Computed values

Cu, manganese on a lattice site (MnCu), dopant: Mn, 3.7%; r²SCAN; lattice parameter along the a axis: 3.595 angstrom; average nearest-neighbor distance at the 12-coordinate dopant site: 2.561 angstrom; change in average atomic volume: 1.271 %